- gaseous SiMe3(SH), name: trimethyl(sulfanyl)silane: binary-encounter-Bethe (BEB) theory on Hartree-Fock orbitals with an ωB97M-V threshold (remark: not checked against measurements) total ionization cross section at an incident electron energy of 10 eV 0.144 Å², total ionization cross section at an incident electron energy of 12 eV 0.619 Å², total ionization cross section at an incident electron energy of 15 eV 2.13 Å², total ionization cross section at an incident electron energy of 20 eV 5.96 Å², total ionization cross section at an incident electron energy of 30 eV 11.2 Å², total ionization cross section at an incident electron energy of 50 eV 15.2 Å²